Simulation summary

A neutral vacancy on the S sublattice (VS) in ordered TaSe₁.₅S₀.₅ (P3m1) (24-atom supercell, elemental reference states) was studied in PBE+D3(BJ), where its formation energy E_f equals 3.56 eV.
A two-dimensional (2D) nanosheet of VPBr (P3m1) (3 layers thick) was studied in PBE+D3(BJ), where its density of states within about 0.2 eV of the Fermi energy equals 0.768 states/eV per atom, its spin polarization near EF equals 98.95 % and its largest single-site spin moment (m_max) equals 0.952 μ_B.
A (11-20)-oriented surface of GaTa₂C MAX phase (4.6-Å-thick slab) was studied in PBEsol, where its average nearest-neighbor distance ⟨dNN⟩ equals 2.249 Å, its slab thickness between the outermost nuclei equals 3.025 Å and its shortest interatomic distance equals 2.052 Å.
Within PBEsol, VNbIn₂O₆ (R-3) is found to have a volume per atom of 11.6 Å^3/atom.
MnK₆O₄ (P6₃mc) was studied in PBEsol, where its largest single-site spin moment (m_max) equals 3.552 μ_B.
The (11-20) surface of CaAlAs (P3m1) (5.9 Å film) was studied in r2SCAN (remark: doubtful: it includes the strain energy of another functional's geometry), where its surface energy γ equals 0.72 J/m².
Within PBE, a neutral vacancy on the Si sublattice (VSi) (site 4 of 6) in Si₆Ge₅Sn (P3m1) (36 atoms per supercell) is found to have an average outward breathing displacement of the defect's nearest neighbours of -0.530 Å and a maximum atomic displacement in the host lattice of 1.977 Å.
Within r2SCAN, a (11-20)-oriented surface of NbHfCN (R3m) (6.4-Å-thick slab) is found to have a density of states within about 0.2 eV of the Fermi energy of 0.432 states/eV per atom.
Within PBE+D3(BJ), In₆TeSe₂S₃ (Cm) is found to have an average layer-to-layer distance of 8.278 Å.
Within SevenNet-l3i5 (machine-learned potential), Ge₂N₂O (Cmc2₁) is found to have a ΔHf of -0.57 eV/atom.
Within PBEsol, a two-dimensional (2D) nanosheet of TaZrHfS₆ (Cm) (2 layers thick) is found to have an electron work function of 5.30 eV.
Within PBE, a (0 0 1)-oriented surface of rocksalt CsCl (10.6-Å-thick slab) is found to have an average nearest-neighbor distance ⟨dNN⟩ of 3.508 Å, a slab thickness between the outermost nuclei of 7.019 Å and a shortest interatomic distance of 3.506 Å.